DFT results

Ta3Ti5 (P4/mmm) by DFT-HSE06 → calculated band-gap energy 0.00 eV
AlAu3Ga2O6 (C2/m, no. 12), in the unit cell of Ag3AlGa2O6 by DFT-r2SCAN → calculated band-gap energy 0.47 eV